Computed values

tetragonal Bi2OS2(001) covered by tetragonal ZnSnAs2(100); r2SCAN+rVV10; work of separation: 0.405 J/m²; shortest distance across: 2.52 Å; interface dipole: 0.00757 eV